DFT results

PbF$_3$ (space group R$\bar{3}$, no. 148)
functional: r²SCAN
total magnetic moment per atom: 0.00 μB per atom

Ca$_2$C$_3$ (space group Fdd2, no. 43)
functional: r²SCAN
total magnetic moment per atom: 0.00 μB per atom

BeLi$_4$N$_2$ (space group Cm, no. 8)
functional: r²SCAN
total magnetic moment per atom: 0.00 μB per atom

Cu$_3$KSe$_2$ (space group C2/m, no. 12)
functional: r²SCAN
total magnetic moment per atom: 0.00 μB per atom

Sn$_2$Cu$_2$Nd (space group P4/nmm, no. 129)
functional: r²SCAN
remark: 4f moments left out
total magnetic moment per atom: 0.00 μB per atom

Zr$_2$BAs (space group R$\bar{3}$m, no. 166)
functional: r²SCAN
total magnetic moment per atom: 0.00 μB per atom

TaV2Co3Sb3 (space group Imm2)
functional: GGA-PBE
total magnetic moment per atom: 0.33 μB per atom

MgGeO$_4$H$_2$ (space group Pm, no. 6)
functional: r²SCAN
total magnetic moment per atom: 0.00 μB per atom